DFT results

We ran r²SCAN molecular dynamics on the recoil ejection of Mo from the surface of F/Mo(110) at a coverage of 3.6 atoms/nm² (kick along the outward normal to the Mo atom, which has 10 Mo-Mo and 1 Mo-F bonds to the surface and lies 1.43 Å below the highest atom, 0.84 nm² cell at 0 K, one trajectory after a recoil of 8.331 eV) and found that its force pulling the Mo back (at 137.81 fs) is 0.99 eV/Å, its force pulling the Mo back (at 177.04 fs) is 0.56 eV/Å and its force pulling the Mo back (at 229.35 fs) is 0.28 eV/Å.